Calculated properties

ωB97X-D3(BJ) run on reactant complex of the gas-phase protolysis WO2Cl2 + (CH3)2NNH2 → WO2(CH3N(CH3)NH)Cl + HCl, singlet state finished: r(H–Cl) for the bond made in the reaction = 2.51 Å, H-Cl MBO (bond formed on reaction) = 0.04
HSE06 on r2SCAN geometries run on amorphous phase of In-Ga-Zn-O with 1:2:1 cation stoichiometry, O atom (bonded to 2 In and 2 Ga at 1.88 to 2.59 Å), melt-quench model no. 8, without defects (remark: such values missed their lab check; a learned potential made the glass; the sign means little, as η is near 1) finished: ¹⁷O C_Q = 3.50 MHz
r²SCAN run on GaN (P63mc), Sc_Ga at the perfect basal screw dislocation, Burgers vector 1/3⟨11-20⟩, line along ⟨11-20⟩, core structure: shuffle set, in the middle of a six-membered ring, one defect per 12.7 Å of line (remark: this method missed its lab check in Si) finished: binding energy to the dislocation in charge state 0 (positive = attractive) = 1.00 eV
HSE06 run on N replacing O near the interface of an amorphous HfO2 layer on amorphous InGaZn4O7, 2.8 Å deep in the a-HfO2 layer measured from interface 2, bonded to 3 Hf and 1 Zn (remark: one site in one model) finished: M_tot (spin) for charge state -1 = 0.00 μ_B, nearest-neighbor distance of the N atom, to Zn, charge state -1 = 1.927 Å, IAO partial charge on N (charge state -1) = -1.09 e
r²SCAN run on amorphous gallium zinc oxide with an atomic Ga:Zn ratio of 5:1, Ga atom (bonded to 4 O; 3.69 Å from the defect) at interstitial H (charge +1; as a hydroxyl; nearest metals Ga at 2.4 Å, Zn at 2.5 Å, Zn at 2.5 Å, Ga at 2.6 Å and Ga at 2.8 Å) (remark: such values missed their lab check; a learned potential made the glass; the sign means little, as η is near 1) finished: ⁷¹Ga quadrupole coupling C_Q (eQV_zz/h) = 12.7 MHz, ηQ = 0.96
r2SCAN+rVV10 run on a free-standing (110) film of 8 cation layers cut from monoclinic (P21/c) Hf0.5Zr0.5O2, Hf and Zr in alternate planes, with 3 NH3 taken up on each face per 38 Å² cell (remark: not checked against measurements; rough) finished: triplet–singlet energy difference (positive when the singlet is lower) = 4.6 eV
PBEsol run on O at the coincidence interface of Ir(111) with N-terminated TiN(111), one solute atom per 1.02 nm², matched at 16:13 surface cells, rotated by 13.9°, TiN strained by 0.8% and 0.8% (remark: the same calculation in r2SCAN missed its lab check; an idealized interface, with no sites tried inside the TiN) finished: change in ideal work of separation per segregant atom, Rice-Wang thermodynamic model, segregant on the TiN fracture surface (negative if embrittling) = 0.41 eV
HISS run on monoclinic ZrO2 (P21/c), N interstitial, total magnetization (μB): 0 for q = +1, 1 for q = 0, metastable minimum for q = +1 (remark: a lower electronic state was found; one charge is never the lowest (negative U); one vibration describes it poorly; from an extrapolated curve; such values missed their lab check) finished: HR factor, q = 0, starting at the q = +1 geometry = 140
PBEsol run on ZnTe (F-43m), tensile axis ∥ [100], all other σij = 0 (remark: not checked against measurements; in r2SCAN an instability sets in before the peak) finished: engineering strain corresponding to the ideal tensile strength = 37.5 %
PBEsol ΔSCF on r2SCAN geometries run on 2H-MoS2 (P63/mmc), pair made of substitutional Re on the Mo site and substitutional Se on the S site, 2H polytype, at the measured lattice, charge -1, atom: Re with 5 S at 2.34 to 2.42 Å, 1 Se at 2.54 Å and 2 Mo at 2.95 to 2.99 Å, part of the defect (remark: such values missed their lab check, which had only other elements; the frozen core may make Re's shifts too large) finished: Re 4f XPS chemical shift vs. Re on the Mo site (q = +1) = -1.62 eV
harmonic transition-state theory on RPBE//rev-vdW-DF2 run on O2* → 2 O* on O-precovered Rh(211) (7.5 O/nm²), lateral cell area: 1.07 nm² (remark: the layer rearranges into a higher form than its reference, and a lower one may exist; any barrier to entering the layer is left out; no saddle, as the path falls straight to the products) finished: log10 of the reactive sticking coefficient at 300 °C, neglecting site blocking by the layer = -2.1
RPBE//rev-vdW-DF2 run on elementary step *CH3CH2CH3 → *CH3CHCH3 + *H on the Ni/Si-terminated (010) facet of NiSi in the cell setting with b < a < c (remark: not checked against measurements) finished: surface reaction energy ΔE, each adsorbate in its own cell = -0.14 eV
HSE06 ΔSCF on r2SCAN+rVV10 geometries run on amorphous Si2N2O slab with 1.7 NH2/nm², 3.4 OH/nm² and 3.4 NH/nm² on its surface, C atom (in CH3O3S, which has no bond to the surface; bonded to 3 H and S) of reacted MeSO3H (split into CH3O3S (with no bond to the surface) and H (on N)), coverage 0.85 × 10¹⁴ cm⁻² (remark: its lab check passed, but had no case like this; one small patch, and a learned potential made the glass; the surface is metastable, as it has a lower form; other products may be lower) finished: EB(C 1s) (adsorbate-free surface E_vac = 0, calibrated to one experimental line) = 290.19 eV
r²SCAN run on amorphous In-Ga-Zn oxide (In:Ga:Zn = 1:4:1), O atom (bonded to 2 Ga and 1 Zn; 2.67 Å from the defect) at interstitial H (charge -1; as H on metal; nearest metals Ga at 1.6 Å, Ga at 2.1 Å, In at 3.1 Å, Ga at 3.3 Å and Ga at 3.4 Å) (remark: such values missed their lab check; a learned potential made the glass; usually not the lowest form at this charge; includes a lasting rearrangement of the glass) finished: ¹⁷O C_Q = 5.91 MHz, ηQ = 0.20
r2SCAN molecular dynamics run on non-crystalline HfO2 with F, in reconstructed form, recoil ejection of HfF from the surface, E_kick = 26.12 eV away from the surface along its normal, on HfF as a whole incl. bridging ligands, single run, 4 Hf-O, 2 Hf-F and 1 F-Hf anchoring bonds, Hf 3.49 Å below the topmost atom, 1.19 nm² cell, 0 K, fragment tracked as kicked atoms with attached ligands, dissociated ones removed (remark: a learned potential made the glass) finished: restoring force acting on the outgoing fragment, t = 97.76 fs = 0.85 eV/Å, restoring force acting on the outgoing fragment, t = 117.91 fs = 0.45 eV/Å, restoring force acting on the outgoing fragment, t = 138.57 fs = 0.78 eV/Å, restoring force acting on the outgoing fragment, t = 159.58 fs = 0.24 eV/Å, restoring force acting on the outgoing fragment, t = 180.8 fs = 2.37 eV/Å, restoring force acting on the outgoing fragment, t = 204.5 fs = 1.40 eV/Å
r²SCAN run on amorphous indium gallium oxide with an atomic In:Ga ratio of 1:2, In atom (bonded to 6 O; 3.90 Å from the defect) at an O vacancy holding one H (charge -1; as H on metal; the missing O was bonded to 3 Ga; nearest metals Ga at 1.6 Å, In at 2.2 Å, Ga at 2.3 Å, Ga at 2.9 Å and Ga at 3.4 Å) (remark: not checked against measurements; a learned potential made the glass; metals trap two of the electrons, and in HSE06 such forms are almost never as stable as charge +1; without the cell's charged background, about 0.2 eV higher per unit of positive charge; with the core hole its sign may differ) finished: In 1s binding energy shift in the initial-state approximation, relative to the In mean in the pristine film = -0.71 eV, initial-state chemical shift of the In 1s XPS binding energy from the same atom's defect-free value = -0.38 eV
ωB97M-V/SMD//B3LYP-D4 run on aqueous cleavage of the Si-O bond of Si(OSi(OH)3)2(OH)-OSi(OH)3 (a cluster model of SiO2) by water (helped by H3PO4), associative pathway, 3 additional explicit waters, etchant concentration 1 mol/L (remark: this method missed its lab check) finished: ΔG‡ at 25 °C (maximum rise in G from the reactants or any prior minimum) = 80.6 kJ/mol, log₁₀(k_TST/s⁻¹) per bond (25 °C, [etchant] = 1 M) = -1.3, log_10 of the per-bond second-order Eyring rate constant (M⁻¹ s⁻¹) at 25 °C in the dilute limit = -1.3
ωB97M-V/C-PCM//B3LYP-D4 run on breaking of the W-O bond in a cluster model of WO3, WO2(OH)-OWO2OH, on reaction with H2PO4⁻ in the aqueous phase, pathway other than the lowest located, new ligand first coordinates at the metal center, 3 additional waters treated explicitly, 1 molar etchant (remark: this method missed its lab check; the metal has fewer neighbors than in many solids, so may react far more easily than its film; the metal may hold too few waters; ωB97M-V's barriers on metals are below measured ones; forms with a further bridge, which can be much lower, were left out) finished: ΔG‡ at 25 °C (maximum rise in G from the reactants or any prior minimum) = 52.6 kJ/mol
r²SCAN run on c-Si, pair made of a substitutional Ga dopant and a substitutional Se dopant, μ_tot(q = +1) = 0 μB, μ_tot(q = 0) = 1 μB (remark: depends on the cell's size; from an extrapolated curve; such barriers missed their lab check, and real ones can be far lower) finished: Eb,n (classical, CC diagram, q = +1 before capture) = 0.24 eV
PW6B95-D3(BJ)//ωB97X-D3(BJ) run on gas-phase proton-transfer reaction ReF6 + HCl → ReClF5 + HF (remark: the same calculation in ωB97M-V missed its lab check on activation energies; strong spin-orbit coupling is left out) finished: ΔH‡ (298 K, doublet path, vs. separated reactants) = 91.9 kJ/mol
r2SCAN+rVV10 on rescaled r2SCAN geometries run on VSi2 (P6222), V_Si–S complex (remark: not checked against measurements) finished: log₁₀(N_vac/N_host) for a trapped S fraction of 0.5 at T = 100 °C = -94.1, log₁₀(N_vac/N_host) for a trapped S fraction of 0.5 at T = 400 °C = -52.5, log₁₀(N_vac/N_host) for a trapped S fraction of 0.5 at T = 800 °C = -33.2
ωB97M-V//r2SCAN+rVV10 run on fluorinated β-Ga2O3(010), with 11.6 F per nm², ligand transfer F* + SiHCl(CH3)2 → Cl* + SiHF(CH3)2, which hands Cl to a top Ga atom (originally bonded to 3 F and 2 O), 1.37 nm² cell (remark: not checked against measurements; the surface is metastable, as it has a lower form) finished: energy of the deepest minimum found relative to the separated reactants = -1.94 eV
r2SCAN molecular dynamics run on initially clean Al(110) with 8.9 Br atoms added per nm², recoil ejection of Br from the surface, T = 0 K, cell area A = 0.90 nm², outward recoil ⊥ surface, outermost Br bound to 1 surface Al (remark: this method missed its lab check on differences between elements' cohesive energies) finished: recoil ejection threshold for Br leaving as Br3Al = 2.64 eV
rev-vdW-DF2 run on reaction Co(iPr-amd)2* → Co(CH3CH(CH2)NC(CH3)NCH(CH3)CH3)(iPr-amd)* + H* on Co/Si-terminated CoSi(100) precovered with 5.1 Cl per nm², 1.56 nm² cell, iPr-amd: N,N'-diisopropylacetamidinate (remark: the surface itself rearranges; the layer rearranges into a higher form than its reference, and a lower one may exist) finished: transition-state C–H bond length for the bond being broken = 1.65 Å, absolute value of the transition-state imaginary frequency, frozen slab = 784 cm^-1, Q_ads^TS (Bader, net) = -0.97 e, zero-point vibrational energy correction to the forward reaction barrier = -0.04 eV